DFT results

* YBa2O3F (space group #129), Ca_Ba (5-fold site), substitution level 1/8: DFT (LDA) (remark: doubtful: it includes the strain energy of another functional's geometry) substitution energy E_sub 0.34 eV
* TiCs2F6 (space group #225), Sb_Ti, substitution level 1/4: DFT-PBEsol substitution energy E_sub 6.80 eV
* Ti5NbC6 (space group #164), Mg_Ti (site 1 of 3), substitution level 1/20: DFT-PBEsol substitution energy E_sub 4.53 eV
* rhombohedral Ge4Sb2Te7, Bi_Te (site 4 of 4), substitution level 1/28: DFT-HSE06 (remark: doubtful: it includes the strain energy of another functional's geometry) substitution energy E_sub 1.14 eV
* rhombohedral perovskite AlBiO3, Cu_Bi, substitution level 1/8: vdW-DF-cx (remark: doubtful: it includes the strain energy of another functional's geometry) substitution energy E_sub 3.87 eV
* TiNb8 (space group I4/mmm), Mo substituting for Nb (next to 6 Nb and 2 Ti), 1 in 24: GAM substitution energy E_sub -0.18 eV
* V7Al (space group R-3m), Tl substituting for Al, 1 in 4: DFT-HSE06 substitution energy E_sub 1.52 eV
* Ga2AuPt (space group #164), Pd_Au, substitution level 1/9: r2SCAN+SOC (remark: doubtful: it includes the strain energy of another functional's geometry) substitution energy E_sub -0.62 eV